crystal & symmetry & case & functional & result \\
\hline
Au2PdSn2Sb & P-4m2 & - & GGA-PBE & density of states N(E) averaged over approximately EF ± 0.2 eV 0.444 states/eV per atom \\
hexagonal LaHg₂ intermetallic & P6/mmm & -3% biaxial strain in (0001), no Poisson relaxation & AM05 & density of states N(E) averaged over approximately EF ± 0.2 eV 0.772 states/eV per atom; mean magnitude of the group velocity on the Fermi surface 4.889 10⁵ m/s; elastic strain energy 38.20 meV atom⁻¹; direction-averaged in-plane stress σip (positive for tension) -9.026 GPa \\